r2SCAN+rVV10 run on amorphous Ga30As6Te64 (remark: a learned potential made the glass) finished: density = 5.379 g/cm³, Young's modulus = 26.3 GPa, mean coordination = 3.01, mean bond length = 2.673 Å, formation energy = -0.194 eV/atom
r2SCAN+rVV10 run on amorphous Al63Si24Y13 oxynitride with 41% N (remark: a learned potential made the glass) finished: density = 3.434 g/cm³, Young's modulus = 172 GPa, mean coordination of the cations = 4.56, mean bond length = 1.922 Å, formation energy = -2.43 eV/atom
r2SCAN+rVV10 run on amorphous (ZrO2)0.25(ZnO)0.14(HfO2)0.06(TeO2)0.55 (remark: a learned potential made the glass) finished: density = 5.563 g/cm³, Young's modulus = 59.5 GPa, mean coordination of the cations = 4.75, mean bond length = 2.026 Å, formation energy = -1.98 eV/atom
r2SCAN+rVV10 run on non-crystalline Al0.65Sr0.35O1.33 (remark: a learned potential made the glass) finished: density = 3.575 g/cm³, Young's modulus = 87.4 GPa, mean coordination of the cations = 5.02, mean bond length = 2.160 Å, formation energy = -3.26 eV/atom
r2SCAN+rVV10 run on non-crystalline Te0.48Sb0.31Ge0.11In0.1 (remark: a learned potential made the glass) finished: density = 5.875 g/cm³, Young's modulus = 26.0 GPa, mean coordination = 3.00, mean bond length = 2.866 Å, formation energy = -0.0308 eV/atom
r2SCAN+rVV10 run on non-crystalline Sn0.61In0.32Ge0.07O1.84 (remark: a learned potential made the glass) finished: density = 6.628 g/cm³, Young's modulus = 125 GPa, mean coordination of the cations = 5.81, mean bond length = 2.086 Å, formation energy = -1.75 eV/atom
r2SCAN+rVV10 run on non-crystalline Ga0.63Zn0.37O1.32 (remark: a learned potential made the glass) finished: density = 5.272 g/cm³, Young's modulus = 102 GPa, mean coordination of the cations = 4.33, mean bond length = 1.913 Å, formation energy = -1.86 eV/atom
r2SCAN+rVV10 run on non-crystalline Hf0.35Al0.31Si0.26Zr0.08O1.85 (remark: a learned potential made the glass) finished: density = 5.408 g/cm³, Young's modulus = 118 GPa, mean coordination of the cations = 5.13, mean bond length = 1.926 Å, formation energy = -3.34 eV/atom